Calculated properties

| formula | case | method | remark | result |
|---|---|---|---|---|
| NH<sub>3</sub> adsorbed on Ir(211) with a precoverage of 1.8 CH<sub>2</sub>CHCH<sub>2</sub> nm⁻² | 1.09 nm² cell | rev-vdW-DF2 | this method missed its lab check on clean surfaces | E<sub>ads</sub> (negative if bound) -1.14 eV; E<sub>ads</sub> − E<sub>ads</sub>(clean surface), positive if weaker 0.32 eV |
| HCl adsorbed on a silicon-terminated NiSi<sub>2</sub>(111) slab precovered with 15.6 nickel atoms per nm² | 1.15 nm² cell | optB88-vdW//rev-vdW-DF2 | the same calculation in rev-vdW-DF2 missed its lab check on clean surfaces | E<sub>ads</sub> (negative if bound) -0.41 eV |
| adsorbed SiCl<sub>2</sub>F<sub>2</sub> on ZrSi<sub>2</sub>(021) (axes c < a < b) with Si termination | - | rev-vdW-DF2 | this method missed its lab check | E<sub>ads</sub> (negative if bound) -0.30 eV; formation energy with HF(g), SiH<sub>4</sub>(g), HCl(g) and H<sub>2</sub>(g) as reference species -4.43 eV |
| atomic Cl adsorbed on Ni/Si-terminated NiSi(111) precovered with 8.6 CO per nm² | 1.16 nm² cell | rev-vdW-DF2 | this method missed its lab check on clean surfaces; the surface itself rearranges; the layer rearranges into a higher form than its reference, and a lower one may exist | E<sub>ads</sub> (negative if bound) -3.43 eV; E<sub>ads</sub> − E<sub>ads</sub>(clean surface), positive if weaker 0.41 eV |
| Al(N(CH3)2)3 adsorbed on Al-terminated θ-CuAl2(001) precovered with 1.1 iPr-amd per nm² | 1.83 nm² cell, iPr-amd: N,N'-diisopropylacetamidinate | optB88-vdW//rev-vdW-DF2 | the same calculation in rev-vdW-DF2 missed its lab check on clean surfaces; the surface itself rearranges | E<sub>ads</sub> (negative if bound) -2.84 eV; E<sub>ads</sub> − E<sub>ads</sub>(clean surface), positive if weaker -0.04 eV |
| HCl adsorbed on an aluminum-terminated Al<sub>3</sub>Ta(110) slab precovered with 9.3 carbon atoms per nm² | 1.4 nm² cell | rev-vdW-DF2 | this method missed its lab check on clean surfaces; the surface itself rearranges; an adsorbed state may be short-lived; the layer has a lower arrangement that the search missed; the search may have missed a lower arrangement of the layer; may include a further rebuilding of the surface | E<sub>ads</sub> (negative if bound) -0.42 eV; E<sub>ads</sub> − E<sub>ads</sub>(clean surface), positive if weaker -0.14 eV |
| MoCl5 adsorbed on bare wurtzite ZnO(10-10) | coverage 0.75 per nm², intact | HSE06-D3//r²SCAN+rVV10 | not checked against measurements; a bond of the surface opens | adsorption energy E<sub>ads</sub> (negative = exothermic) -3.82 eV |
| CoCp(CO)2 adsorbed on Si-terminated CoSi2(111) precovered with 8.1 Cl per nm² | 1.49 nm² cell | optB88-vdW//rev-vdW-DF2 | the same calculation in rev-vdW-DF2 missed its lab check on clean surfaces; the surface itself rearranges | E<sub>ads</sub> (negative if bound) -0.64 eV |
| N<sub>2</sub>H<sub>4</sub> adsorbed on Ru(0001) with a precoverage of 9.8 CO nm⁻² | 1.02 nm² cell | optB88-vdW//rev-vdW-DF2 | the same calculation in rev-vdW-DF2 missed its lab check on clean surfaces | E<sub>ads</sub> (negative if bound) -2.22 eV; E<sub>ads</sub> − E<sub>ads</sub>(clean surface), positive if weaker -0.54 eV |
| SiH3CH3 adsorbed on Si-terminated Mo5Si3(110) | - | optB88-vdW//rev-vdW-DF2 | the same calculation in rev-vdW-DF2 missed its lab check; some starts fell apart, so it may be short-lived | E<sub>ads</sub> (negative if bound) -1.15 eV; formation energy (gas-phase references: CH<sub>4</sub>, SiH<sub>4</sub>, H<sub>2</sub>) -0.90 eV |
| Pt(CH2CHCH2)2 adsorbed on Si-terminated PtSi(011) (axes b < a < c) precovered with 17.7 Pt per nm² | 1.58 nm² cell | optB88-vdW//rev-vdW-DF2 | the same calculation in rev-vdW-DF2 missed its lab check on clean surfaces; the surface itself rearranges | E<sub>ads</sub> (negative if bound) -3.36 eV |
| BCl3 adsorbed on bare tetragonal SrTiO3(001), TiO2-ended | coverage 0.83 per nm², intact | rev-vdW-DF2//r²SCAN+rVV10 | not checked against measurements; the real surface's reconstruction is left out | adsorption energy E<sub>ads</sub> (negative = exothermic) -2.25 eV |
| MeOH adsorbed on Ge(100)-(2×1), with one SH and one H on each dimer, and every SH on the same side of the row | coverage 0.78 per nm², intact | ωB97M-V//r²SCAN+rVV10 | not checked against measurements | adsorption energy E<sub>ads</sub> (negative = exothermic) -0.51 eV |
| Pt(MeCp)Me3 adsorbed on 4H-SiC(0001), with one H on each top Si atom | coverage 1.02 per nm², intact | ωB97M-V//r²SCAN+rVV10 | not checked against measurements | adsorption energy E<sub>ads</sub> (negative = exothermic) -0.57 eV |
| Me2AlOiPr adsorbed on the clean Al(111) surface | coverage 0.91 per nm², intact | vdW-DF2 | the same calculation in r2SCAN+rVV10 missed its lab check; counts from the monomer, though the vapour can be largely dimers | adsorption energy E<sub>ads</sub> (negative = exothermic) -1.16 eV |
| OH/GaP(110), clean surface | coverage 0.80 per nm², intact | rev-vdW-DF2//r²SCAN+rVV10 | the same calculation in r2SCAN+rVV10 missed its lab check | adsorption energy E<sub>ads</sub> (negative = exothermic) -2.59 eV |